First-principles data

Ba3Ge4In2 [C2/m, no. 12]
functional: GGA-PBEsol
density of states within about 0.4 eV of the Fermi energy: 0.244 states/eV per atom

Hf3Ir2RhAl3 [P-62m]
functional: r²SCAN+rVV10
formation enthalpy: -0.97 eV per atom

Ir7Si6Ti4 [Im-3m, no. 229], Nb-on-Ti substitution, 1 in every 8 substituted
functional: DFT-LDA
remark: doubtful: it includes the strain energy of another functional's geometry
substitution energy E_sub: 1.20 eV

MgMn2Pd5 [C2/m], Cd substituting for Pd (next to 2 Mg, 4 Mn and 6 Pd), 1 in 20
functional: r²SCAN
substitution energy E_sub: 0.56 eV